Q: What does DFT-PBEsol give for NbAl in C2/m?
A: The D(E) averaged from about 0.4 eV below to about 0.4 eV above E$_{F}$ is 0.483 states/eV per atom and the Γ-point frequency of the computational cell's topmost phonon branch is 327.9 cm-1.

Task: estimate the SevenNet-l3i5 (machine-learned potential) result for Lu$_{2}$In$_{2}$S in R$\bar{3}$m.
Answer: average volume per atom 24.3 Å³/atom

Task: estimate the SCAN+rVV10 result for tetragonal LaSeF.
Answer: average volume per atom 20.4 Å³/atom

Task: estimate the SevenNet-0 (machine-learned potential) result for Y2Ru2Ga in Immm.
Answer: average volume per atom 20.5 Å³/atom

Task: estimate the DFT-PBEsol result for C15 LaNi$_{2}$ in Fd$\bar{3}$m (remark: without LO-TO splitting).
Answer: highest-frequency Γ mode without LO–TO splitting 233 cm-1

Task: estimate the SCAN result for Ni$_{2}$AgIn in P4/mmm (remark: doubtful).
Answer: avg. Fermi velocity v$_{F}$ 4.585 10⁵ m/s

Q: What does PET-MAD-S 1.6 (machine-learned potential) give for Cu$_{6}$SnWSe$_{8}$ in F$\bar{4}$3m?
A: The ΔE$_{f}$ is -0.37 eV atom⁻¹.

Task: estimate the GW (G0W0@r2SCAN) result for InGaAl4Sb6 in P3m1.
Answer: calculated smallest direct gap 0.978 eV